Hf2ZrTiN4 (#166), Mo_Hf center, 1 in 8; DFT-r2SCAN; N(E) within ~0.4 eV of EF 0.341 states/eV per atom
YFeC (P42/mmc); r²SCAN+rVV10; N(E) within ~0.4 eV of EF 0.641 states/eV per atom; spin polarization near EF -44.88 %; maximum atom-resolved spin moment 1.885 μ_B
Zr3Ti3CoSe2 (P31m), neutral Se vacancy, 27-atom cell; DFT-PBEsol; N(E) within ~0.4 eV of EF 0.985 states/eV per atom
Sr2Au4GaAl3 (#115); rSCAN; N(E) within ~0.4 eV of EF 0.434 states/eV per atom
Pd5Cu3 (Cmmm); DFT-HSE06; N(E) within ~0.4 eV of EF 0.504 states/eV per atom
HfFe4Pt (#216), neutral v_Pt center, 24-atom cell; DFT (LDA); N(E) within ~0.4 eV of EF 1.210 states/eV per atom; spin polarization near EF -20.10 %; maximum atom-resolved spin moment 1.961 μ_B
HfCo2Al5 (I4/mmm); DFT-HSE06; N(E) within ~0.4 eV of EF 0.233 states/eV per atom
YZn2Al2 (#139); vdW-DF3-opt2; N(E) within ~0.4 eV of EF 0.286 states/eV per atom
Sr2ScPd7P3 (#119); vdW-DF3-opt2; N(E) within ~0.4 eV of EF 0.416 states/eV per atom
SrYO (#12); DFT-r2SCAN; N(E) within ~0.4 eV of EF 0.671 states/eV per atom
V3Se4 (P63/m); vdW-DF3-opt1; N(E) within ~0.4 eV of EF 0.656 states/eV per atom
LaCoAl (#14); SCAN+rVV10; N(E) within ~0.4 eV of EF 0.644 states/eV per atom
LaN2 (I4/mmm), neutral La interstitial, 24-atom cell; DFT-HSE06; N(E) within ~0.4 eV of EF 0.340 states/eV per atom
La5As4S (#69), Bi_As center (site 1 of 2), 1 in 12; DFT-HSE06; N(E) within ~0.4 eV of EF 0.201 states/eV per atom
CaMnRuSi2 (#119), Ga_Si center, 1 in 10; DFT-PBEsol; N(E) within ~0.4 eV of EF 0.552 states/eV per atom; spin polarization near EF -9.02 %; net spin magnetic moment per cell 11.86 μ_B; maximum atom-resolved spin moment 2.547 μ_B
Zr8NO2 (#164); DFT (LDA); N(E) within ~0.4 eV of EF 0.786 states/eV per atom
Nb2F5 (Im-3m), neutral Nb interstitial, 42-atom cell; DFT-HSE06 (remark: doubtful: the average over energy may be far from the value at the Fermi level itself, and can even change the other way); N(E) within ~0.4 eV of EF 0.086 states/eV per atom
YRu2Ga2B (#123), neutral v_Ga center, 24-atom cell; OFR2; N(E) within ~0.4 eV of EF 0.441 states/eV per atom
Zr4NiCu (P4/mcc), neutral Cu-on-Zr antisite, 24-atom cell; DFT-PBEsol; N(E) within ~0.4 eV of EF 1.107 states/eV per atom
NiAs-type SnCu (P63/mmc), Pt substituting for Sn, 1 in 16; DFT (LDA); N(E) within ~0.4 eV of EF 0.360 states/eV per atom
HfRuGe (Cc), Sn substituting for Ge (next to 3 Hf and 6 Ru), 1 in 12; DFT-PBEsol; N(E) within ~0.4 eV of EF 0.383 states/eV per atom
(010) iridium monoboride surface (#62), 3.8 Å film; DFT-r2SCAN; N(E) within ~0.4 eV of EF 0.341 states/eV per atom
MgAu8Al2 (P-1), neutral Al vacancy, 33-atom cell; DFT-r2SCAN; N(E) within ~0.4 eV of EF 0.267 states/eV per atom
TaW5Mo2 (#139), neutral W_Mo center, 32-atom cell; DFT-PBEsol; N(E) within ~0.4 eV of EF 0.443 states/eV per atom
LaY2B6 (#166); LDA (VWN); N(E) within ~0.4 eV of EF 0.417 states/eV per atom
Hf3Zr2CN4 (#12), Pb_Zr center, 1 in 6; r²SCAN+rVV10; N(E) within ~0.4 eV of EF 0.258 states/eV per atom
LaZr4Se8 (R-3m), Te substituting for Se (3-fold site), 1 in 16; vdW-DF-cx; N(E) within ~0.4 eV of EF 0.448 states/eV per atom
NbPdSi (#62); optB88-vdW; N(E) within ~0.4 eV of EF 0.571 states/eV per atom
HfZr7S4 (#12), close pair; r²SCAN-L; N(E) within ~0.4 eV of EF 0.511 states/eV per atom
copper germanium sulphide (#44), In_Ge center, 1 in 5; optPBE-vdW; N(E) within ~0.4 eV of EF 0.254 states/eV per atom
Nb2Te (#129); DFT (LDA); N(E) within ~0.4 eV of EF 0.689 states/eV per atom
YCd15Se16 (Im-3m); TM; N(E) within ~0.4 eV of EF 0.070 states/eV per atom